r²SCAN+U predicts that Tl4AcNp3O12 (thallium actinium neptunium oxide) (space group C2/m) has a per-atom electron population of the occupied O(2p) states of 4.6 and a VBM-referenced center of mass of the occupied O 2p partial DOS of -2.64 eV. DFT (r2SCAN) gives the Zr-Mn-Rh compound ZrMn3Rh4 (space group Im-3m) a real permittivity ε′ at 633 nm of 2.8 and an Im(ε) at 633 nm of 19. DFT (r2SCAN) gives the Co-Ni-Pd compound CoNi2Pd (space group P4/mmm) a shear modulus G of 86.6 GPa, a Young's modulus (Y) of 228 GPa, a negative ratio of transverse to axial strain of 0.32, a density of 9.98 g/cm3, a K of 209 GPa and a universal anisotropy index (5G_V/G_R + K_V/K_R − 6) of 0.84. DFT (r2SCAN) predicts that La3Co2(CN)2N (space group I4/mmm) has a real permittivity ε′ at 633 nm of 9.0 and an Im(ε) at 633 nm of 10.